First-principles data

Within r²SCAN, FeNi3Rh2 (C2/m) is found to have a C44 of 94.9 GPa, a C55 of 75.2 GPa, a C66 of 70.8 GPa, a C15 of 15.3 GPa, a C25 of -21.8 GPa and a C35 of 10.8 GPa.